formula  symmetry  method  result
La2AcPuO8  P2/m  r²SCAN  mh* (2° from c*) 0.71 m_0; effective mass of holes at 2° to the a-axis 8.8 m_0; m*h,b 19 m_0
SrVO(PO4)  C2/c  r2SCAN+U  zz component of the Sr electric-field-gradient tensor in its principal axis system 9.39 ×10²¹ V/m²; asymmetry parameter of the electric field gradient at Sr 0.73; magnitude of e²qQ/h at the Sr site 69.3 MHz; position of the highest-frequency peak in the strontium NQR spectrum 11.0 MHz; zz component of the V electric-field-gradient tensor in its principal axis system -13.1 ×10²¹ V/m²; asymmetry parameter of the electric field gradient at V 0.74
RaGa2GeS6  P1  r²SCAN  Ge–S nearest-neighbor distance 2.21 Å; Ga–S nearest-neighbor distance 2.25 Å; Ra–S nearest-neighbor distance 3.54 Å
YbNiGa4  Cmcm  r²SCAN  formation enthalpy -0.53 eV per atom
C7H13O8N  P1  HSE06  theoretical smallest direct band-gap energy Eg,dir 6.41 eV; bandgap calculated with spin–orbit coupling (SOC) 6.41 eV
BaAu2SnSb  I-4m2  r2SCAN+rVV10  average QTAIM atomic volume of Ba 27.0 Å^3; average QTAIM atomic volume of Au 27.0 Å^3; average QTAIM atomic volume of Sn 24.0 Å^3; average QTAIM atomic volume of Sb 26.7 Å^3
SrAcAl3O7  Cmm2  r²SCAN  energy separation between the two highest valence bands 0.02 eV
Mg2CoRuAs2  Ibam  r²SCAN  zz component of the As electric-field-gradient tensor in its principal axis system -8.09 ×10²¹ V/m²; asymmetry parameter of the electric field gradient at As 0.11; magnitude of e²qQ/h at the As site 60.8 MHz; position of the highest-frequency peak in the arsenic NQR spectrum 30.5 MHz
EuZn(OH)4·H2O  P-1  r²SCAN  Js 0.63 T; spin polarisation at the Fermi level 90 %
Cs2KF4  I4/mmm  r²SCAN  magnetic moment 0.14 μ_B/atom
Hf3As  C2/c  r²SCAN  plasma energy ħω_p 1.69 eV; √⟨v_F²⟩ 2.10 ×10⁵ m/s; ρ·λ 39.4 ×10⁻¹⁶ Ω m²; plasma frequency along the direction where it is lowest 1.16 eV; largest principal plasma frequency 2.15 eV; resistivity–mean free path product along the best axis 25.7 ×10⁻¹⁶ Ω m²
Ag3RuBr6Cl2  C2/m  r2SCAN+rVV10  magnetic moment 0.00 μ_B/atom